DFT results

r2SCAN shifted to the HSE06 gap gives CsNa₃PbO₄ in P1̄ a static refractive index n(0) of 1.82, an ion-clamped dielectric constant of 3.30, an optical constant n at 589 nm of 1.90, a Δn(λ → ∞) of 0.026, a birefringence at a wavelength of 589 nm of 0.027 and a reciprocal dispersive power of 11.
r²SCAN predicts that Sc4Sn3 in I-43d has an elastic stiffness constant C11 of 148 GPa, an elastic stiffness constant C12 of 37.1 GPa and an elastic stiffness constant C44 of 35.9 GPa.
r²SCAN predicts that TaNbMo₂ in F4̄3m has an enthalpy of formation of -0.1 eV per atom.
r2SCAN+U predicts that α-Ni₂SiO₄ has a bulk elastic modulus of 162 GPa. When Ni2SiO4 (Pnma) is measured, the bulk modulus is 165 GPa (olivine, single crystal, 298 K, adiabatic).
r2SCAN+rVV10 gives Ba₂Te₃ in I4₁/amd an absorptive part of the interband relative permittivity at 3 eV of 0.67 and an absorptive part of the interband relative permittivity at 5 eV of 9.5.
r²SCAN predicts that ScPd₅Te in P4/mmm has a theoretical band gap of 0.0 eV.
r2SCAN+rVV10 predicts that Pb2CdO2ICl in Cm has a nearest-neighbour Cd–O distance of 2.16 angstrom, a nearest-neighbour Pb–O distance of 2.27 angstrom, a nearest-neighbour Cd–Cl distance of 2.71 angstrom and a nearest-neighbour Cd–I distance of 3.09 angstrom.
HSE predicts that Tl3YPu2Se6 in C2/m has a theoretical minimum vertical gap between the valence and conduction bands of 1.98 eV.
r²SCAN gives CaCuPu₂O₈ in Cmmm an a-axis electron effective mass of 1.5 mₑ, a b-axis electron effective mass of 2.2 mₑ and an effective mass of electrons along the crystallographic c axis of 2.9 mₑ.
r²SCAN gives Fe₃Pt₁₂Cu in P4/mmm a principal component of the electric field gradient at the copper site of 1.10 ×10²¹ V/m², an EFG asymmetry (Cu) of 0.00, a magnitude of the Cu quadrupole coupling constant of 5.86 MHz and a highest zero-field quadrupole resonance frequency of the Cu nuclei of 2.93 MHz.
r2SCAN+rVV10 gives Y₄BiSe₂ in Cmcm a wavelength at the reflectance minimum of 450 nm and a reflectance at the dip minimum of 29 %.
r2SCAN+rVV10 predicts that ZnInAlTeSe₃ in P1 has a B/G of 1.86, a compressional wave velocity of 3.72 km/s, a speed of sound (transverse waves) of 2.08 km/s, a mean sound velocity vm of 2.31 km/s, a characteristic Debye temperature Θ of 230 K and a minimum lattice thermal conductivity of 0.49 W/m·K.